DFT results

## Mo monovacancy in a free-standing MoSi2N4 monolayer
r²SCAN+rVV10+SOC results
remark: such values missed their lab check
(0/1−) CTL above the VBM: 0.96 eV
(0/1−) CTL below the CBM: 0.95 eV
ε(0/-1) − E_vac: -4.52 eV
(1−/2−) CTL above the VBM: 1.85 eV
(1−/2−) CTL below the CBM: 0.06 eV
ε(-1/-2) − E_vac: -3.63 eV

## bare Ru(10-10) following oxygen adsorption, 13.1 × 10¹⁴ cm⁻² O added, surface area of 0.92 nm² per cell
RPBE//r²SCAN+rVV10 results
remark: r2SCAN+rVV10 missed its lab check on level shifts; r2SCAN+rVV10's magnetism here may be an artefact
work function: 6.56 eV
work function shift with respect to the unmodified surface: 1.99 eV